hexagonal LaF₃ (lanthanum trifluoride) (#176) | DFT-PBE | calculated bandgap: 6.41 eV [measured: LaF3 (P-3c1): band gap = 9.7 eV]
trigonal Li₂FeO₂ (#164) | DFT-PBE | calculated bandgap: 0.00 eV